Simulation summary

When monoclinic PbZnBr2I2 in C2/m, No. 12 is calculated with r2SCAN+D3(BJ), the ρ is 5.630 g/cm³, the mean distance to the closest neighbouring atom is 2.789 Å, the lattice parameter along the a axis is 14.78 Å, the cell length b is 4.160 Å, the unit cell dimension c is 7.513 Å and the β angle of the conventional unit cell is 118.8 deg.
We ran DFT (PBEsol) on monoclinic Sn7Se2Te5 in C2/m, No. 12 and found that its ρ is 6.498 g/cm³, its mean distance to the closest neighbouring atom is 3.048 Å, its lattice parameter along the a axis is 14.56 Å, its cell length b is 4.384 Å, its unit cell dimension c is 13.10 Å and its β angle of the conventional unit cell is 96.16 deg.
When TiTaSi4 in F222 is calculated with r2SCAN meta-GGA, the ρ is 6.651 g/cm³, the mean distance to the closest neighbouring atom is 2.535 Å, the lattice parameter along the a axis is 4.785 Å, the cell length b is 8.291 Å, the unit cell dimension c is 8.588 Å and the average Ta-site bond length (10 nearest neighbors) is 2.692 Å.
We ran r2SCAN meta-GGA on orthorhombic TaNbRu3 in Cmcm, No. 63 and found that its ρ is 12.27 g/cm³, its mean distance to the closest neighbouring atom is 2.617 Å, its lattice parameter along the a axis is 4.485 Å, its cell length b is 15.53 Å, its unit cell dimension c is 4.486 Å and its average nearest-neighbor distance around Ta (CN = 8) is 2.683 Å.
As measured, unstrained SnTe (cubic, Fm-3m) has a density of 6.45 g/cm³. We ran DFT (PBEsol) on rock-salt SnTe in Fm-3m (+1% uniaxial strain along [110]) and found that its ρ is 6.608 g/cm³, its mean distance to the closest neighbouring atom is 3.135 Å, its shortest Sn–neighbor distance in the first coordination shell is 3.135 Å, its distance from tin to the furthest atom in its first coordination sphere is 3.142 Å and its average transverse strain is -0.302 %.
We ran DFT (PBEsol) on orthorhombic FeRuPt4 in Cmmm, No. 65 and found that its ρ is 18.24 g/cm³, its mean distance to the closest neighbouring atom is 2.660 Å, its average nearest-neighbor distance around Ru (CN = 12) is 2.678 Å and its average nearest-neighbor distance around Fe (CN = 12) is 2.678 Å.
We ran r2SCAN meta-GGA on cubic WMo2Cr in F-43m, No. 216 (biaxially strained by -2.25% in the (001) plane) and found that its ρ is 12.47 g/cm³, its mean distance to the closest neighbouring atom is 2.646 Å, its shortest Mo–neighbor distance in the first coordination shell is 2.646 Å, its distance from molybdenum to the furthest atom in its first coordination sphere is 2.646 Å and its strain perpendicular to the (001) plane is 1.489 %.
When Ba2ZrPbO6 in Fm-3m is calculated with r2SCAN meta-GGA, the ρ is 7.281 g/cm³, the mean distance to the closest neighbouring atom is 2.274 Å, the lattice parameter along the a axis is 8.483 Å, the average nearest-neighbor distance around Zr (CN = 6) is 2.084 Å and the average nearest-neighbor distance around Pb (CN = 6) is 2.158 Å.